AsClHg3I2 [Pm] / DFT-LDA / lowest zone-center optical phonon frequency (negative if imaginary): 20.03 cm-1
B19 MoRh / PET-OMAD-S (machine-learned potential) / bulk modulus: 248 GPa